At the r2SCAN+D3(BJ) level, GeSeTe in Immm shows a distance from Te to its farthest first-shell neighbor of 2.597 Å.
According to DFT (PBEsol), monoclinic Hg2PbBi5 in Cm has a minimum first-shell coordination distance d_min of Hg of 3.037 Å and a distance from Hg to its farthest first-shell neighbor of 3.852 Å.
According to HSE06 hybrid DFT, Ta4IrZn3 in Pmmm has a calculated energy gap of 0.00 eV.
According to DFT-LDA, LaYO3 in P-6m2 (+1.6% biaxial strain in the (0001) plane, other dimensions held) has a calculated minimum direct band gap of 1.971 eV.
According to DFT (PBEsol), tetragonal Ba4Zr3O10 in I4/mmm has a heat of formation of -3.31 eV per atom.
According to HSE06+D3, monoclinic C4Br2F6Te in C2/c (under an applied pressure of 4.5 GPa) has a distance from F to its farthest first-shell neighbor of 1.335 Å and a (V − V0)/V0 of -23.01 %.
According to r2SCAN meta-GGA, orthorhombic Au2Ag6Bi in Immm (under an applied pressure of 1.5 GPa) has a density of 12.45 g cm⁻³, an average distance from each atom to its closest neighbor of 2.845 Å, a minimum first-shell coordination distance d_min of Bi of 3.019 Å and a (V − V0)/V0 of -1.484 %.
According to DFT-LDA, triclinic SnPb5O8 in P-1 has a calculated minimum direct band gap of 2.511 eV.
At the MACE-MPA-0 (machine-learned potential) level, Be2AlGaSi2As6 in P1 shows a bulk modulus B of 74 GPa.
At the DFT (PBEsol) level, orthorhombic Cd2Pb3Sn3S8 in Pmm2 (under uniaxial strain of +1.5% in the [100] direction) shows a volume of 23.5 A^3/atom.
At the r2SCAN meta-GGA level, rhombohedral Ti3VC2N2 in R-3m shows a heat of formation of -1.42 eV per atom.
At the DFT (PBEsol) level, Cu3ClI2 in Imm2 shows a volume of 23.8 A^3/atom.
At the DFT-LDA level, trigonal Al2Ga2N3As in P3m1 (under uniaxial strain of -1.2% in the [0001] direction) shows a D(E) averaged from about 0.2 eV below to about 0.2 eV above EF of 0.098 states/eV per atom.
At the HSE06+D3(BJ) level, rhombohedral AsP3 in R3m (under biaxial strain of -0.75% in the (0001) plane) shows a D(E) averaged from about 0.2 eV below to about 0.2 eV above EF of 0.109 states/eV per atom.
At the HSE06 hybrid DFT level, trigonal Hf3Si2N in P-3m1 (remark: doubtful: it relaxed to a cell whose proportions differ from the given one's by over 8%) shows a calculated energy gap of 0.00 eV.
At the r2SCAN meta-GGA level, tetragonal Co4Ni3Ga in I4/mmm shows a net magnetic moment μ of 1.09 μB/atom.